crystal; symmetry; system; theory; remark; result; measured
tetragonal NiSi3P4; I-42m, #121; -; r²SCAN; -; formation energy of the most stable exchange antisite pair 2.49 eV; -
Ba2SrMoO6; P21/c; -; r²SCAN; -; net spin moment 0.0 Bohr magnetons per atom; -
orthorhombic CdZn4Te4Se; Imm2, #44; -; evGW0; -; calculated Eg 2.4 eV; -
triclinic Mg2Zr5O12; P-1, #2; -; r²SCAN; -; "volumetric mass density 5.20 g/cc; ΔE vs. competing phases 44 meV/atom; crystal binding energy relative to isolated atoms 7.01 eV/atom"; -
monoclinic Cu5Sn2Te7 (20-1); C2, #5; -; r²SCAN; -; work function Φ 4.9 eV; -
orthorhombic ZnSn2O5; Cmcm, #63; -; HSE06; -; average volume per atom 13 Å³/atom; -
La2MgHfO6; P21/c; -; HSE06; -; net spin moment 0.0 Bohr magnetons per atom; -
cubic BiPdS (210); P2_13, #198; -; r²SCAN; -; surface energy per unit area 0.7 J/m2; -
monoclinic ZnIrB4C16N16; C2/m, #12; -; r²SCAN+rVV10; -; average volume per atom 15 Å³/atom; -
hexagonal Cs6K7; P6_3/mmc, #194; -; r²SCAN+rVV10; -; bulk modulus B0 3 GPa; -
Ga7WSi8O28; P1; (11-1) surface; r²SCAN; -; surface energy per unit area 1.1 J/m2; -
rhombohedral RbYO2; R-3m, #166; -; r²SCAN; -; electronic part of the relative permittivity at the r²SCAN level 3.44; -
Sc3AlO; Pm-3m; -; r²SCAN; -; E_form -1.6 eV/atom; -
ErNb2Fe9; R-3m; -; r²SCAN; 4f moments left out; net spin moment 1.5 Bohr magnetons per atom; -
tetragonal CuMg2InSe4 (102); I-42m, #121; -; r²SCAN; -; surface energy per unit area 0.5 J/m2; -
Sr2Fe2OSe2F2; I4/mmm; -; r²SCAN; -; "shear modulus 40 GPa; Young's modulus E 102 GPa"; -
tetragonal Zn2TeSe; P-4m2, #115; Cu_i; r²SCAN+rVV10; may include the filling of a band; Eb of one added Cu atom -2.51 eV; -
tetragonal Ni5Rh4; I4/mmm, #139; -; r²SCAN; -; average volume per atom 12 Å³/atom; -
Y2NiRuO6; P21/c; (010) surface; r²SCAN; -; surface energy per unit area 1.6 J/m2; -
cubic Ga8SbAs7 (311); F-43m, #216; -; r²SCAN; -; surface energy per unit area 0.8 J/m2; -
cubic Zr4Sb3 (310); I-43d, #220; -; RPBE; -; ΔE_H (RPBE) -0.97 eV; -
cubic Nb6IrAu; Pm-3, #200; -; r²SCAN; -; average volume per atom 17 Å³/atom; -
α-bismuth niobate; -; -; r²SCAN; -; "self-trapped electron level depth 0.90 eV; stabilization energy due to electron self-trapping 0.25 eV"; -
Li2PbGeS4; I-42m; -; HSE06; -; "calculated minimum direct band gap 3.10 eV; calculated band gap with SOC 2.15 eV; volumetric mass density 4.21 g/cc; ΔE vs. competing phases -10 meV/atom"; band gap = 2.41 eV (tetragonal), density = 4.244 g/cm³ (tetragonal, 173 K, calculated from X-ray cell)